Simulation summary

Within PBEsol, HfSiCSn (#25) is found to have a density of states within about 0.2 eV of the Fermi level of 0.693 states/eV per atom.

Within PBE+D3(BJ), Ti2CS2 (I4/mmm) (+0.5% biaxial strain in the (001) plane) (remark: doubtful) is found to have a density of states within about 0.2 eV of the Fermi level of 0.263 states/eV per atom.

Pt4GeSi (P-6m2) was studied in WC, where its density of states within about 0.2 eV of the Fermi level equals 0.422 states/eV per atom.

Within PBEsol, Ni2InBi (#99) is found to have a density of states within about 0.2 eV of the Fermi level of 0.435 states/eV per atom and a mean Fermi velocity of 5.147 10⁵ m/s.

TaTiSi2 (Cmmm) (-3% biaxial strain in the (001) plane, other dimensions held) was studied in PBE, where its density of states within about 0.2 eV of the Fermi level equals 0.524 states/eV per atom, its energy relative to the unstrained cell equals 30.45 meV/atom and its mean in-plane stress, positive in tension equals -10.80 GPa.

TaNbTe5 (#6) (external pressure of 6 GPa) was studied in PBE (remark: doubtful), where its density of states within about 0.2 eV of the Fermi level equals 0.655 states/eV per atom.

Within PBEsol, NbCrSi (#189) is found to have a density of states within about 0.2 eV of the Fermi level of 0.512 states/eV per atom.

Within rev-vdW-DF2, ordered Hf0.25Zr0.75N (#12) (+1.6% uniaxial deformation along [010]) is found to have a density of states within about 0.2 eV of the Fermi level of 0.315 states/eV per atom.

Within PBE, tungsten disilicide (#123) (in the unit cell of FeSi2) is found to have a density of states within about 0.2 eV of the Fermi level of 0.582 states/eV per atom.

Within revTPSS, Co2PI (P-6m2) (at 10 GPa) is found to have a density of states within about 0.2 eV of the Fermi level of 0.676 states/eV per atom and a mean Fermi velocity of 3.340 10⁵ m/s.

Within PBEsol, FePtNi6 (#225) is found to have a density of states within about 0.2 eV of the Fermi level of 1.198 states/eV per atom, a spin polarisation near the Fermi level of -69.88 % and a largest spin moment on one atom of 3.010 μB.

Within LAK, RbTl2Bi (Fm-3m) is found to have a density of states within about 0.2 eV of the Fermi level of 0.132 states/eV per atom.

IrPd3GeSi3 (#6) was studied in PBEsol, where its density of states within about 0.2 eV of the Fermi level equals 0.233 states/eV per atom.

Ti2AuCuSi4 (#115) (external pressure of 5 GPa) was studied in r2SCAN, where its density of states within about 0.2 eV of the Fermi level equals 0.425 states/eV per atom.

BaFe2P2 (I4/mmm) (-3% biaxial strain in the (100) plane) was studied in PBEsol, where its density of states within about 0.2 eV of the Fermi level equals 0.478 states/eV per atom, its energy relative to the unstrained cell equals 19.00 meV/atom and its mean in-plane stress, positive in tension equals -6.008 GPa.

PdTe2 (P-3m1) (+2% biaxial strain in the (0001) plane, other dimensions held) was studied in PBE, where its density of states within about 0.2 eV of the Fermi level equals 0.498 states/eV per atom, its energy relative to the unstrained cell equals 8.179 meV/atom and its mean in-plane stress, positive in tension equals 2.709 GPa.